Calculations on thermal ALD of CuAl on Al/Cu-terminated η2-CuAl(001) (axes b < c < a) from Cu(hfac)(cod), then Al(CH3CH(CH2)CH3)3 (doses: 10 Pa for 2 s then 100 Pa for 10 s, with 5 s purges, cod: 1,5-cyclooctadiene, hfac: hexafluoroacetylacetonate) with a mean-field microkinetic model on rev-vdW-DF2 (worse than guessing on published processes) (remark: this model missed its lab check; the precursor already loosens a ligand as it lands; the model has no sink for the precursor's carbon, so any that stays limits growth; saturation is unsure, as dense layers rebuild the surface; the cycles deposit an excess of the co-reactant's metal, with solid Al2O3 favoured; the co-reactant alone keeps depositing its own metal; not yet steady) yield a net Al gain per ALD cycle at a substrate temperature of 400 °C of 8.4 atoms/nm² and a net Cu gain per ALD cycle at a substrate temperature of 400 °C of 0.0095 atoms/nm². Calculations on thermal ALD of Ni2Al3 on Al-terminated Ni2Al3(10-11) from Ni(CH2CHCH2)Cp, then Al(N(CH3)2)3, then H2 (doses: 10 Pa for 2 s then 100 Pa for 10 s then 100 Pa for 10 s, with 5 s purges) with a mean-field microkinetic model on rev-vdW-DF2 (worse than guessing on published processes) (remark: this model missed its lab check; growth from the precursor alone may be false; the model has no sink for the precursor's carbon, so any that stays limits growth; no growth of Ni2Al3, with solid C favoured; that may be false, as this functional puts deposition too far uphill; not yet steady) yield a net Al gain per ALD cycle at a substrate temperature of 100 °C of 0.00 atoms/nm², a net Ni gain per ALD cycle at a substrate temperature of 100 °C of 0.00 atoms/nm², a net Al gain per ALD cycle at a substrate temperature of 300 °C of -0.0060 atoms/nm² and a net Ni gain per ALD cycle at a substrate temperature of 300 °C of 0.029 atoms/nm².